1. ZnO (wurtzite), Cd content 25% of cation sites, (0001) layer biaxially strained by -2%, one Zn36Cd12O48 quasirandom cell, no configurational averaging: r²SCAN+rVV10 (remark: not checked against measurements) electromechanical coupling coefficient k_t² 6.6 %